Calculated properties

Formula	System	Method	Remark	Result
(2×1) phase of H-covered Ge(001)	reaction H* + H* → H2(g) (recombinative desorption) at neighbouring atoms of two dimers in one row (Ge-H and Ge-H), 2.56 nm² surface cell	HSE06-D3(BJ)//r2SCAN+rVV10 with a ωB97M-V cluster correction	r2SCAN+rVV10 missed its lab check on barriers	activation energy 2.23 eV
amorphous TiO₂ with 4.1 OH per 100 Å² of surface	reaction Ru(cymene)(chd) → Ru(cymene)* + chd (Ru(cymene)(chd) = (1,3-cyclohexadiene)(p-cymene)ruthenium), 1.46 nm² supercell	optB88-vdW//r2SCAN+rVV10	r2SCAN+rVV10 missed its lab check on barriers; a higher saddle may lie on the way; a lower path may exist; a spin crossing wasn't calculated; one patch of a glass that a learned potential made; the saddle covers only part of the step	activation barrier from the adsorbed state 1.72 eV; saddle-point energy relative to the isolated reactants 0.16 eV
sp²-bonded a-BN	reaction B-N + NH3 → B-NH2 + H-N of one molecule with one B-N bond, avg. over 3 typical bond sites	PBE0-D3(BJ) on r2SCAN+rVV10 geometries	barely checked against measurements; the glass is a bond-switching model; probably about 0.2 eV too low, to judge by coupled cluster on molecules; at some sites the attacked bond doesn't fully break; at some sites it includes the molecule's move from another atom, where it may react more easily; at some sites the molecule is no longer intact at the start	activation barrier ΔE‡ referenced to the molecule's most stable precursor state at the bond 1.95 eV
NH₂/H-terminated AlN(101̄0), with one NH₂ per surface Al and one H per surface N	reaction N-AlMe2* + H → N-AlMe* + CH4 (ligand's removal by a hydrogen atom; following N-H* + AlMe3 → N-AlMe2* + CH4; the grafted Al is bonded to one N and one NH2 of the surface), 0.93 nm² surface cell	ωB97M-V//r2SCAN+rVV10	not checked against measurements	activation energy from the adsorbed state 1.01 eV; energy of the transition state above the separated reactants 0.97 eV; activation energy of the reverse reaction starting from the adsorbed products 2.10 eV